First-principles data

Cd2Zn8Te3S3Se4 in Pm was studied in DFT-PBEsol (remark: doubtful: it includes the strain energy of another functional's geometry), where its formation energy referenced to the Cm phases of CdZn4S3Se2 and CdZn4Te3Se2 equals 8.374 meV/atom.